First-principles data

trigonal GdFePoO6 (space group P-31c) by r²SCAN+U -> hole mass (in the ab plane) 2.4 m_e, hole mass (along c) 4.3 m_e
ZrOs2 (space group P63/mmc) by DFT (r2SCAN) -> interband ε2 (0.5 eV) 128, interband ε2 (0.75 eV) 79, interband ε2 (1 eV) 59, interband ε2 (1.25 eV) 51, interband ε2 (1.5 eV) 39, interband ε2 (2 eV) 34
tetragonal Sc5AuIn4 (space group P4/mmm) by DFT (r2SCAN) -> states at the Fermi level 0.65 per eV per atom
monoclinic C18H10N4 (space group C2/c) by r²SCAN+rVV10 shifted to the HSE06 gap -> onset of direct absorption at 1 per μm 4.05 eV, theoretical onset above band gap 0.13 eV, onset of direct absorption at 10 per μm 4.23 eV, direct absorption at 589 nm 0.00 per μm, efficiency of an ideal solar cell 0.5 μm thick by direct absorption 0.0 %
trigonal Ce2TeS2 (space group P-3m1) by hybrid DFT (HSE06) -> theoretical least direct gap 2.66 eV
RbLi2Be2F7 (space group P21/c) by DFT (r2SCAN) -> density 2.78 g/cm³
monoclinic Sr2ScTiO6 (space group C2/m) by DFT (r2SCAN) -> resistivity times mean free path along worst axis 29.7 ×10⁻¹⁶ Ω m², spin polarisation of current -100 %
hexagonal ReB2 (space group P63/mmc) by DFT (r2SCAN) -> daylight through a 10 nm film 27 %, width of hyperbolic range 0.28 eV, mean interband ε2 from 800 to 2500 nm 1.0